Simulation summary

wurtzite GaN with Sc on 41.7% of the cation sites, with the dopants filling whole columns along c, stress-free, Ga28Sc20N48 cell, single domain / LDA (remark: not checked against measurements) / stiffness coefficient C11 280 GPa / stiffness coefficient C12 153 GPa / stiffness coefficient C13 132 GPa / stiffness coefficient C33 213 GPa / stiffness coefficient C44 77 GPa